Computed values

- methylated amorphous SiO2 (a model of SiOCH), with 2.8 Si-CH3 and 1.4 OH per nm², RuO4 adsorbed on a full inhibitor layer of 1,3-dimethylimidazol-2-ylidene (bound by IMe + H* → C5H9N2*; 0.7 per nm²), 1.45 nm² cell: r²SCAN+rVV10 (remark: not checked against measurements; one patch of a glass that a learned potential made; the slab may have a lower form) energy change on adsorption of the intact molecule (negative if bound) -0.49 eV
- β-Si3N4(0001) with 6.0 OH and 6.0 NH per nm², H2 adsorbed on a full inhibitor layer of bis(dimethylamino)dimethylsilane (bound by SiMe2(NMe2)2 + H* → SiC4H12N* + C2H7N; 2.0 per nm²), 1.50 nm² cell: r²SCAN+rVV10 (remark: this method missed its lab check on layers' densities and losses; the slab has a lower form) energy change on adsorption of the intact molecule (negative if bound) -0.03 eV
- bare (110) face of tungsten, trimethylaluminium adsorbed on a full inhibitor layer of aniline (bound by aniline → C6H6N* + ½ H2; 2.0 per nm²), less one molecule per cell,, 1.48 nm² cell: r²SCAN+rVV10 (remark: not checked against measurements) energy change on adsorption of the intact molecule (negative if bound) -2.20 eV